TiBr4 adsorbed on a-Si3N4 surface bearing 4.3 NH2 groups and 4.3 NH groups per nm² (1.16 nm² periodic slab, gas held at 10 Pa) was studied in transition-state theory on rev-vdW-DF2//r2SCAN+rVV10 (remark: not checked against measurements; includes a surface proton's move; one patch of a glass that a learned potential made; the slab has a lower form), where its log10(θ) at adsorption-desorption equilibrium for the intact molecule, 250 °C, reactions ignored equals -0.3.
Within B2GP-PLYP-D3(BJ)//ωB97X-D3(BJ), the gas-phase dissociative ionization e⁻ + SiPh(OMe)3 → SiPh(OMe)2⁺ + OCH3 + 2 e⁻ (remark: not checked against measurements) is found to have a thermodynamic threshold (T = 0 K) of 10.84 eV.